DFT results

## CdCl2-type NiCl2
r2SCAN+U+rVV10 shifted to the HSE06 gap results
ordinary refractive index at 589 nm: 1.99
refractive index n in the crystallographic c direction at λ = 589 nm: 1.91

## C8H16Br2S2Se (C2/c)
r2SCAN+rVV10 shifted to the HSE06 gap results
n at 589 nm along the indicatrix axis 15° from the crystallographic c axis: 1.81
refractive index nb at 589 nm: 2.23
principal refractive index at 589 nm (38° from a): 2.31

## Rb3NaAg2Sb2 (Pm)
r2SCAN+rVV10 shifted to the HSE06 gap results
n at 589 nm along the indicatrix axis 36° from the crystallographic c axis: 2.95
principal refractive index at 589 nm (49° from a): 3.92
refractive index nb at 589 nm: 4.18

## AgRbSbCl6 (P312)
r2SCAN+rVV10 shifted to the HSE06 gap results
ordinary refractive index at 589 nm: 1.97
refractive index n in the crystallographic c direction at λ = 589 nm: 1.85

## GdLaO3 (Pnma)
r2SCAN shifted to the HSE06 gap results
refractive index at 589 nm for light polarized along a: 2.04
refractive index nb at 589 nm: 2.00
refractive index n in the crystallographic c direction at λ = 589 nm: 2.06

## TaRb3Po3Se (R3m)
r2SCAN+rVV10 shifted to the HSE06 gap results
ordinary refractive index at 589 nm: 3.00
refractive index n in the crystallographic c direction at λ = 589 nm: 2.57

## MnBa2B6O12 (R-3)
r2SCAN+U shifted to the HSE06 gap results
ordinary refractive index at 589 nm: 1.73
refractive index n in the crystallographic c direction at λ = 589 nm: 1.64

## C7H7BN2O (P21/c)
r2SCAN+rVV10 shifted to the HSE06 gap results
principal refractive index at 589 nm (12° from a): 1.68
n at 589 nm along the indicatrix axis 18° from the crystallographic c axis: 2.06
refractive index nb at 589 nm: 2.07